First-principles data

We ran HSEsol on BaSr3Ge2As4 in P21 and found that its onset of strong absorption (10 per μm) is 1.665 eV, its reflectance at 589 nm is 35.47 %, its refractive index at 589 nm is 3.665, its extinction coefficient at 589 nm is 0.976, its refractive index at 193 nm is 1.508 and its extinction coefficient at 193 nm is 2.014.
We ran HSE06 hybrid DFT on InCuSnS3 in Ama2 and found that its onset of strong absorption (10 per μm) is 2.152 eV, its reflectance at 589 nm is 35.90 %, its refractive index at 589 nm is 3.942, its extinction coefficient at 589 nm is 0.420, its refractive index at 193 nm is 2.186 and its extinction coefficient at 193 nm is 1.808.
We ran HSE06 hybrid DFT on Cd1 S2 Se1 Zn2 in Cmc21, no. 36 and found that its onset of strong absorption (10 per μm) is 4.252 eV, its reflectance at 589 nm is 16.86 %, its refractive index at 589 nm is 2.393, its extinction coefficient at 589 nm is 0.000, its refractive index at 193 nm is 2.544 and its extinction coefficient at 193 nm is 1.557.
When Cl4 I2 K2 Te1 in I4/mmm, no. 139 is calculated with mBJ, the onset of strong absorption (10 per μm) is 2.499 eV, the reflectance at 589 nm is 17.74 %, the refractive index at 589 nm is 2.456, the extinction coefficient at 589 nm is 0.000, the refractive index at 193 nm is 0.426 and the extinction coefficient at 193 nm is 0.646.
When CuC4N6 in P42/mnm is calculated with r²SCAN+rVV10, the onset of strong absorption (10 per μm) is 4.885 eV, the reflectance at 589 nm is 9.045 %, the refractive index at 589 nm is 1.860, the extinction coefficient at 589 nm is 0.014, the refractive index at 193 nm is 1.669 and the extinction coefficient at 193 nm is 1.597.
When H2 S1 Se3 V2 in Pm, no. 6 is calculated with rev-vdW-DF2, the onset of strong absorption (10 per μm) is 1.690 eV, the reflectance at 589 nm is 51.33 %, the refractive index at 589 nm is 5.385, the extinction coefficient at 589 nm is 1.867, the refractive index at 193 nm is 0.998 and the extinction coefficient at 193 nm is 1.604.
We ran HSE06+D3(BJ) on As2SSe2 in C2/m and found that its onset of strong absorption (10 per μm) is 1.397 eV, its reflectance at 589 nm is 57.05 %, its refractive index at 589 nm is 6.091, its extinction coefficient at 589 nm is 2.538, its refractive index at 193 nm is 0.525 and its extinction coefficient at 193 nm is 1.814. In experiments on As2SSe2 (amorphous), the refractive index is 2.7 (at 1550 nm).
When ordered MgAs0.5P3.5 in P1, no. 1 is calculated with r²SCAN+rVV10, the onset of strong absorption (10 per μm) is 2.385 eV, the reflectance at 589 nm is 32.26 %, the refractive index at 589 nm is 3.602, the extinction coefficient at 589 nm is 0.305, the refractive index at 193 nm is 2.103 and the extinction coefficient at 193 nm is 2.695.
When Mg4 O16 S1 Te3 in P-43m, no. 215 is calculated with DFT (PBEsol), the onset of strong absorption (10 per μm) is 3.887 eV, the reflectance at 589 nm is 4.657 %, the refractive index at 589 nm is 1.550, the extinction coefficient at 589 nm is 0.000, the refractive index at 193 nm is 1.690 and the extinction coefficient at 193 nm is 0.006.
When Ge8Se2TeS5 in Cm is calculated with DFT (PBEsol) (remark: doubtful), the onset of strong absorption (10 per μm) is 0.831 eV and the refractive index at 589 nm is 4.404.
When Bi5 O14 Sb3 in P-1, no. 2 is calculated with r2SCAN meta-GGA, the onset of strong absorption (10 per μm) is 3.351 eV, the reflectance at 589 nm is 20.53 %, the refractive index at 589 nm is 2.587, the extinction coefficient at 589 nm is 0.393, the refractive index at 193 nm is 2.213 and the extinction coefficient at 193 nm is 1.462.
We ran r2SCAN meta-GGA on O8 Sr3 Ta2 in R-3m, no. 166 and found that its onset of strong absorption (10 per μm) is 6.083 eV, its reflectance at 589 nm is 10.20 %, its refractive index at 589 nm is 1.938, its extinction coefficient at 589 nm is 0.000 and its refractive index at 193 nm is 2.973.
When O4 S1 Te1 in Ima2, no. 46 is calculated with r2SCAN meta-GGA, the onset of strong absorption (10 per μm) is 3.823 eV, the reflectance at 589 nm is 13.46 %, the refractive index at 589 nm is 2.159, the extinction coefficient at 589 nm is 0.000, the refractive index at 193 nm is 1.845 and the extinction coefficient at 193 nm is 1.031.
When As1 Ir1 Te1 in P213, no. 198 is calculated with HLE16, the onset of strong absorption (10 per μm) is 1.329 eV, the reflectance at 589 nm is 52.68 %, the refractive index at 589 nm is 5.178, the extinction coefficient at 589 nm is 2.366, the refractive index at 193 nm is 1.339 and the extinction coefficient at 193 nm is 2.419.
We ran HSE06 hybrid DFT on S2 Se2 Sn1 Zn2 in P2, no. 3 and found that its onset of strong absorption (10 per μm) is 3.262 eV, its reflectance at 589 nm is 19.87 %, its refractive index at 589 nm is 2.604, its extinction coefficient at 589 nm is 0.101, its refractive index at 193 nm is 2.538 and its extinction coefficient at 193 nm is 1.859.
When Bi1 Mo2 N6 Y1 in C2/c, no. 15 is calculated with mBJ, the onset of strong absorption (10 per μm) is 2.429 eV, the reflectance at 589 nm is 31.29 %, the refractive index at 589 nm is 3.537, the extinction coefficient at 589 nm is 0.076, the refractive index at 193 nm is 2.007 and the extinction coefficient at 193 nm is 1.933.
When As3 Be2 N1 Si2 in C2, no. 5 is calculated with DFT (PBEsol), the onset of strong absorption (10 per μm) is 2.131 eV, the reflectance at 589 nm is 38.56 %, the refractive index at 589 nm is 4.231, the extinction coefficient at 589 nm is 0.429, the refractive index at 193 nm is 1.697 and the extinction coefficient at 193 nm is 2.637.
When Al3 Ba2 H3 Ra1 Si3 in R3, no. 146 is calculated with r2SCAN meta-GGA, the onset of strong absorption (10 per μm) is 1.533 eV, the reflectance at 589 nm is 43.41 %, the refractive index at 589 nm is 4.523, the extinction coefficient at 589 nm is 1.212, the refractive index at 193 nm is 0.900 and the extinction coefficient at 193 nm is 1.724.
We ran HSE06 hybrid DFT on B2 C1 Se1 in I-42d, no. 122 and found that its onset of strong absorption (10 per μm) is 4.911 eV, its reflectance at 589 nm is 22.47 %, its refractive index at 589 nm is 2.803, its extinction coefficient at 589 nm is 0.001, its refractive index at 193 nm is 4.569 and its extinction coefficient at 193 nm is 1.497.
When Ir2 Li1 Na1 Sn2 Ti2 in P-4m2, no. 115 is calculated with mBJ, the onset of strong absorption (10 per μm) is 1.613 eV, the reflectance at 589 nm is 58.37 %, the refractive index at 589 nm is 5.819, the extinction coefficient at 589 nm is 3.068, the refractive index at 193 nm is 1.712 and the extinction coefficient at 193 nm is 2.270.
We ran HSEsol on Cd1 Cu2 Ge1 S2 Se2 in Fmm2, no. 42 and found that its onset of strong absorption (10 per μm) is 2.123 eV, its reflectance at 589 nm is 28.97 %, its refractive index at 589 nm is 3.264, its extinction coefficient at 589 nm is 0.444, its refractive index at 193 nm is 2.294 and its extinction coefficient at 193 nm is 1.803.
When stannite Cu2HgGeS4 is calculated with HSE12, the onset of strong absorption (10 per μm) is 2.475 eV, the reflectance at 589 nm is 26.18 %, the refractive index at 589 nm is 3.054, the extinction coefficient at 589 nm is 0.336, the refractive index at 193 nm is 2.275 and the extinction coefficient at 193 nm is 1.435.
When Al2 B2 Ba1 O7 in R32, no. 155 is calculated with r2SCAN meta-GGA, the onset of strong absorption (10 per μm) is 6.945 eV, the reflectance at 589 nm is 4.985 %, the refractive index at 589 nm is 1.575, the extinction coefficient at 589 nm is 0.000, the refractive index at 193 nm is 1.828 and the extinction coefficient at 193 nm is 0.044.
We ran r2SCAN meta-GGA on F6 Ni2 Sr1 in C2/m, no. 12 and found that its onset of strong absorption (10 per μm) is 6.354 eV, its reflectance at 589 nm is 4.185 %, its refractive index at 589 nm is 1.514, its extinction coefficient at 589 nm is 0.000, its refractive index at 193 nm is 1.911 and its extinction coefficient at 193 nm is 0.199.